crystal & symmetry & system & method & remark & computed E$_{g}$ [eV] & experiment \\
\hline
RhPd4Zn5 & P4/mmm & (101) surface, 11.9 Å film & BEEF-vdW & - & 0.0 & - \\
CsRbCaCl4 & - & (100) film, about 8 Å thick, with Cd for the outermost Ca & r2SCAN & - & 3.9 & - \\
TaNbNi (110) surface & Fmmm, No. 69 & 8.4-Å-thick slab & HSE12s & - & 0.0 & - \\
Os$_{2}$SiGe & P2$_{1}$, No. 4 & - & HSEsol & - & 1.0 & - \\
3R-InSe & - & - & PBEsol+D3 & - & 0.2 & band gap = 1.29 eV (γ) \\
Zr$_{2}$Pd$_{2}$AlSb (110) surface & I-42d, No. 122 & 11.0-Å-thick slab & mTASK & doubtful: so small a gap may close between the k-points & 0.0 & - \\
Ta$_{6}$V$_{7}$ (10-11) surface & R-3m, No. 166 & 8.5-Å-thick slab & HSE06 & - & 0.0 & - \\
CuO (100) surface & I4/m, No. 87 & 3.4-Å-thick slab & HSE06 & - & 0.0 & - \\
Ti$_{4}$Fe$_{2}$As$_{3}$ & - & (010) film, thickness ≈ 11 Å, indexed as {10-10} in the underlying hexagonal cell, Nb substituted for the outermost Ti & optPBE-vdW & - & 0.0 & - \\
CoRhTe$_{2}$Br$_{2}$ & Pm, No. 6 & - & LDA+U & - & 0.5 & - \\
Zn$_{6}$S$_{5}$Se & R3, No. 146 & - & SOGGA11-X & - & 5.1 & - \\
WO$_{2}$ & Pbcn, No. 60 & - & HSE06 & - & 0.0 & - \\
Pt3Ag2 & - & (0001) film, about 12 Å thick, with Ru for the outermost Pt & LDA & - & 0.0 & - \\
LaZrNi$_{2}$Ge$_{2}$ & P-3m1, No. 164 & - & vdW-DF-C09 & - & 0.0 & - \\
PbTe$_{2}$ (001) surface & Pnnm, No. 58 & 7.1-Å-thick slab & PBEsol & - & 0.0 & - \\
Sr$_{2}$AsCl (11-20) surface & R-3m, No. 166 & 11.1-Å-thick slab & HSE06 & - & 1.3 & - \\
AuAg4Al & Cmmm & (100) surface, 7.8 Å film & HSE03 & - & 0.0 & - \\
SnZnO2 & P-1 & (001) surface, 13.3 Å film & HISS & - & 2.8 & - \\
MnFe$_{4}$Ni$_{5}$ (110) surface & P4/m, No. 83 & 7.8-Å-thick slab & PBEsol & - & 0.0 & - \\
Fe2Co3 & R-3m & (0001) surface, 12.1 Å film & HSE06 & - & 0.0 & - \\
KNa$_{4}$I$_{5}$ (100) surface & I4/mmm, No. 139 & 9.3-Å-thick slab & HSE06 & - & 4.2 & - \\
FeNi$_{6}$ (10-11) surface & R-3, No. 148 & 12.3-Å-thick slab & r²SCAN+rVV10 & - & 0.0 & - \\
Au6AgSn8 & R-3 & - & r2SCAN & - & 0.0 & - \\
Ca2HgI4 & R-3m & sheet, 2 layers & HSE06 & - & 3.9 & - \\
CdHgZn$_{6}$Te$_{7}$Se & Cm, No. 8 & - & PBEsol & - & 0.3 & - \\
Zr2ZnN & R-3m & (11-20) surface, 9.8 Å film & r²SCAN+SOC & - & 0.0 & - \\
Nb$_{2}$Te$_{3}$ (100) surface & C2/m, No. 12 & 18.6-Å-thick slab & HSE06 & - & 0.0 & - \\
Heusler TiNi$_{2}$Sn (110) surface & - & 4.3-Å-thick slab & HSE06 & - & 0.0 & bulk TiNi2Sn (Heusler, Fm-3m): band gap = 0 eV (a metal, no gap) \\
Rb$_{2}$NaMnO$_{4}$ (010) surface & P2$_{1}$/m, No. 11 & 8.9-Å-thick slab & HSE06 & - & 3.2 & - \\
YSc2Hf3C6 & C2/m & - & LDA & - & 0.0 & - \\
In$_{2}$AlTe$_{4}$ (101) surface & I-42m, No. 121 & 17.0-Å-thick slab & HSE06 & - & 0.0 & - \\
WMoSe2Te2 & Cm & - & GW (G0W0@r²SCAN) & - & 1.3 & - \\